First-principles data

orthorhombic Bi1 Cu3 (Pmmn, No. 59)
functional: r2SCAN meta-GGA
formation energy: 0.18 eV per atom

rhombohedral Ag6 Pd1 (R-3, No. 148)
functional: LDA (VWN)
density of states within about 0.2 eV of the Fermi level: 0.295 states/eV per atom

tetragonal Al3 Ru4 Ti1 (P4/mmm, No. 123)
functional: MACE-MPA-0 (machine-learned potential)
energy relative to the I4/mmm order: 24.67 meV/atom

tetragonal As1 Cu5 Mn1 (P4/mmm, No. 123), at 10 GPa
functional: r2SCAN meta-GGA
density of states within about 0.2 eV of the Fermi level: 0.432 states/eV per atom
spin polarisation near the Fermi level: -19.22 %
largest spin moment on one atom: 3.978 μB